Simulation summary

| compound | space group | case | theory | remark | result |
|---|---|---|---|---|---|
| wurtzite AlN | P63mc, hexagonal | germanium incorporated on the aluminum sublattice complexed with zirconium incorporated on the aluminum sublattice, charge +1, spin 1/2, about Cs symmetry, nucleus: Al with 4 N at 1.85 to 1.90 Å, 3.2 Å from the atom with the most spin, mean of 2 alike | PBEsol on HSE06 geometries | this charge is never the stable one; the sign means little, as η is near 1 | aluminum-27 nuclear quadrupole coupling eQV_zz/h 2.62 MHz |
| alpha-Al2O3 | R-3c | Ru on Al's site, charge +2, spin 3/2, about C3 symmetry, nucleus: Al with 6 O at 1.84 to 1.96 Å, 3.33 Å from the atom with the most spin, mean of 3 alike | r²SCAN on HSE06 geometries | - | aluminum-27 nuclear quadrupole coupling eQV_zz/h -2.19 MHz; N↑ − N↓ in the atom's Voronoi cell 0.005 electrons |